Calculated properties

## La4RuPd (C2/c), 99Ru Mössbauer spectrum
r²SCAN results
Ru isomer shift relative to Ru metal: 0.12 mm/s
signed quadrupole coupling constant (QCC) of Ru: 0.87 mm/s
main component Vzz of the EFG tensor at Ru: 11.2 ×10²¹ V/m²
Ru-site field-gradient asymmetry parameter: 0.35

## Ca2MgIr2 (C2/c, monoclinic)
r²SCAN results
mean Bader charge on calcium atoms: 1.34 e
mean Bader charge on magnesium atoms: 1.42 e
mean Bader charge on iridium atoms: -2.05 e

## HfZrFeCu (F-43m, cubic)
r²SCAN results
number of electrons in occupied 5d states per Hf atom: 3.1
hafnium 5d band centre (filled states only, Fermi level at zero): -2.17 eV
number of electrons in occupied 4d states per Zr atom: 3.2
zirconium 4d band centre (filled states only, Fermi level at zero): -2.18 eV
number of electrons in occupied 3d states per Fe atom: 6.9
iron 3d band centre (filled states only, Fermi level at zero): -1.66 eV

## Ba2Sc3Sn4 (P21/c)
r²SCAN results
main component Vzz of the EFG tensor at Ba: 8.03 ×10²¹ V/m²
Ba-site field-gradient asymmetry parameter: 0.37
abs(CQ) for Ba: 45.8 MHz
highest zero-field quadrupole resonance frequency of the Ba nuclei: 23.4 MHz